DFT results

r²SCAN predicts that the Be_Ga–Ga_As complex in gallium arsenide (GaAs) (charge +1, atom: Ga with 2 Ga at 2.43 Å and 1 Be at 2.79 Å, part of the defect) (remark: the ground state's spin is unsure) has a ground-state q_Bader(Ga) of 0.12 e.

r²SCAN gives the In_Ga–Sn_Ga complex in gallium nitride (GaN) (charge state +1) a Bader effective charge of an individual Ga atom at a distance of 4.0 Å from the defect center of 1.62 e, a Bader effective charge of an individual Ga atom at a distance of 4.2 Å from the defect center of 1.62 e, a Bader effective charge of an individual Ga atom at a distance of 4.3 Å from the defect center of 1.62 e, a Bader effective charge of an individual N atom at a distance of 4.6 Å from the defect center of -1.62 e, a mean QTAIM charge q(Ga) of 2 atoms 4.6 Å from the centre of the defect of 1.62 e and a mean QTAIM charge q(Ga) of 2 atoms 4.7 Å from the centre of the defect of 1.62 e.

r²SCAN predicts that Ga_i migration in Ti2AlC (P63/mmc) has a Bader charge of Ga in the lowest-energy configuration of -2.17 e, a local magnetic moment on Ga in the most stable configuration of 0 μ_B, a ground-state relaxation volume of 10.5 Å^3, a nearest gallium-aluminum separation in the lowest-energy state of 2.36 angstrom and a nearest gallium-titanium separation in the lowest-energy state of 2.84 angstrom.

r²SCAN gives an extra Ga atom in amorphous Ga2O3 (charge +3, mean over cells) (remark: a learned potential made the glass) a Bader charge of Ga at the migration saddle point of 1.92 e, a M_tot (migration transition state) of 0.0 μ_B, a d_NN(Ga) at the migration transition state of 1.79 angstrom and a strain energy of the amorphous host at the migration saddle point of 6.88 eV.